DFT results

Formula; Symmetry; System; Method; Result
tetragonal Hg2CdZnS4; No. 82; temperature: 600, bands: hse06, carriers: electrons, doping: 19; strained cells' levels (r2SCAN, without spin-orbit coupling); deformation potential constant E1 for electrons 4.7 eV
rhombohedral CdAlBiTe; No. 160; temperature: 900, bands: hse06, carriers: electrons, doping: 19; r2SCAN's bands fitted to HSE06's (without spin-orbit coupling); HSE06 energy gap Eg of the underlying band structure 0.64 eV